PET-OMat-S (machine-learned potential) run on Ga3Sn in Cm finished: atomic volume = 23.1 Å^3/atom
HSE06 hybrid DFT run on B1 strontium oxide, (001)-oriented surface, film 15.6 angstroms in thickness finished: computed minimum direct band gap = 3.415 eV [measured: bulk SrO (NaCl type, Fm-3m): smallest direct gap = 5.79 eV (single crystal, 2 K, direct gap at X point)]
DFT (PBEsol) run on VTaSe4 in Cmmm, (100)-oriented surface, film 8.7 angstroms in thickness (remark: doubtful: it includes the strain energy of another functional's geometry) finished: surface energy per unit area = 0.42 J/m2
DFT (PBE) run on rock-salt lead selenide finished: computed energy gap = 0.25 eV [measured: band gap = 0.28 eV (direct)]
HSE03 run on La2Si3N4O3 in P-421m, (100) surface, 7.8 Å film finished: conduction band minimum below the vacuum level = 1.88 eV
r2SCAN meta-GGA run on RuIrGeSi in P4mm, (110)-oriented surface, film 4.1 angstroms in thickness finished: surface energy per unit area = 1.51 J/m2
PBE+D3(BJ) run on Cd2AsBr in P3m1, (11-20)-oriented surface, film 6.7 angstroms in thickness finished: VBM depth below vacuum = 5.20 eV
rev-vdW-DF2 run on WMoSe2Te2 in P3m1, neutral vacant Mo site (Va_Mo), calculated in a cell of 24 atoms finished: average nearest-neighbor outward relaxation at the defect site = -0.070 Å, maximum atomic displacement in the host lattice = 0.133 Å
WC run on Ba2CuO2Se in P4/mmm (remark: doubtful) finished: electronic DOS in a window of about ±0.4 eV centered on the Fermi energy = 0.254 states/eV per atom
DFT (PBEsol) run on ZrTi2N3 in P-3m1, (10-10)-oriented surface, film 5.3 angstroms in thickness finished: electronic DOS in a window of about ±0.2 eV centered on the Fermi energy = 0.552 states/eV per atom
r2SCAN meta-GGA run on Ti3VSi2Ge2 in Pmmm, substitutional Sn impurity at the Ge site (Sn_Ge), site fraction 1/8 finished: substitution energy = 1.03 eV
SevenNet-l3i5 (machine-learned potential) run on ordered InP0.2As0.8 in R3m finished: bulk elastic modulus = 50 GPa
GFN1-xTB (tight binding) run on CSi4 in P1 finished: atomic volume = 17.0 Å^3/atom
PBE+D3(BJ) run on Al4B4N4AsP3 in P-6m2 finished: bulk elastic modulus = 83 GPa
DFT (PBE) run on ordered GeS0.2Te0.8 in Cm, (010)-oriented surface, film 4.2 angstroms in thickness finished: mean nearest-neighbour (NN) spacing = 2.691 Å, film thickness (nucleus to nucleus) = 2.337 Å, minimum nearest-neighbour distance = 2.423 Å
DFT (PBEsol) run on chalcopyrite zinc tin antimonide, (110)-oriented surface, film 6.7 angstroms in thickness finished: WF = 4.73 eV
optB88-vdW run on Pb5Sb in R32 finished: electronic DOS in a window of about ±0.4 eV centered on the Fermi energy = 0.538 states/eV per atom
r2SCAN+D3(BJ) run on In2AlGaO6 in R3 (remark: doubtful) finished: orientationally averaged effective hole mass (harmonic average) = 1.877 m0
DFT (PBEsol) run on LiTiO2 in I41/amd, (100)-oriented surface, film 6.1 angstroms in thickness finished: WF = 2.60 eV
DFT (PBEsol) run on Mg6SiSnGe in Imm2 finished: formation enthalpy = -0.21 eV/atom
DFT (PBE) run on Mg2ZnO3 in Immm finished: formation enthalpy = -2.22 eV/atom
r2SCAN+rVV10 run on HfNCl (hafnium nitride chloride) in R-3m, sheet, number of layers: 2 finished: conduction band minimum below the vacuum level = 4.29 eV
PET-OMat-S+D3(BJ) (machine-learned potential) run on rhombohedral SbI3 in R-3, sheet, 1 layer finished: energy of cleavage = 0.21 J/m2
r2SCAN meta-GGA run on NiFe in P-6m2, (11-20)-oriented surface, film 8.6 angstroms in thickness (remark: doubtful) finished: electronic DOS in a window of about ±0.2 eV centered on the Fermi energy = 0.685 states/eV per atom, spin polarisation near the Fermi level = -50.66 %
PBE0 run on ordered Zr0.75Ti0.25O2 in I-42m, neutral vacant O site (Va_O) (4-fold site), calculated in a cell of 24 atoms finished: computed largest eigenvalue gap in the neighborhood of the Fermi level = 3.105 eV, computed occupied-unoccupied gap = 2.447 eV
DFT (PBEsol) run on InGaSbBi in R3m, (11-20)-oriented surface, film 6.8 angstroms in thickness finished: surface energy per unit area = 0.40 J/m2
DFT (PBEsol) run on Zr2NbCN2 in Imm2 finished: electronic DOS in a window of about ±0.2 eV centered on the Fermi energy = 0.329 states/eV per atom
DFT (PBE) run on Ba2SrTi3O9 in P4mm, neutral vacant O site (Va_O) (site 3 of 6), relative to the pure elements, supercell of 30 atoms (remark: doubtful: it includes the strain energy of another functional's geometry) finished: formation enthalpy = 5.36 eV
MACE-MPA-0 (machine-learned potential) run on SnSi5Ge6 in C2, Sb substituting for Sn, 1 in 4 finished: substitution energy = -0.07 eV
DFT (PBEsol) run on SiP, neutral Si-on-P antisite (site 1 of 3) in a sheet, 36-atom cell finished: total spin moment per cell = 1 μB, maximum spin magnetic moment on a single atom = 0.234 μB
DFT (PBEsol) run on ordered PbS0.5Se0.5 in R-3m, (11-20)-oriented surface, film 4.2 angstroms in thickness finished: mean nearest-neighbour (NN) spacing = 2.727 Å, film thickness (nucleus to nucleus) = 1.983 Å, minimum nearest-neighbour distance = 2.696 Å
DFT (PBEsol) run on Ta2Nb2PN3 in C2 finished: formation enthalpy = -1.01 eV/atom